Computed values

rev-vdW-DF2 predicts that SiBrN(CH3)2(ads) → N(CH3)2(ads) + SiBr(ads) on Si-terminated t-MoSi2(112) (remark: this method missed its lab check) has an activation energy (Ea) relative to the adsorbed reactant state of 0.09 eV.
r²SCAN+rVV10//rev-vdW-DF2 predicts that bond scission in Ti(CH3)Cl3* giving TiCl3* and CH3* on C49-TiSi2(021) terminated by Si atoms (lattice constants a < c < b) (remark: the same calculation in rev-vdW-DF2 missed its lab check; DFT didn't follow the whole path) has an activation energy (Ea) relative to the adsorbed reactant state of 0.43 eV and an apparent activation barrier, referenced to the gas-phase reactant of -0.04 eV.
RPBE//rev-vdW-DF2 predicts that the reaction MoCp2* → Mo(Cp)* + (Cp)* on Mo(110) has an activation energy (Ea) relative to the adsorbed reactant state of 0.16 eV.
r²SCAN+rVV10//rev-vdW-DF2 gives the reaction PFO* → PF* + O* on Rh(111) (remark: the same calculation in rev-vdW-DF2 missed its lab check; the slab's lower magnetic state isn't used) an activation energy (Ea) relative to the adsorbed reactant state of 1.40 eV.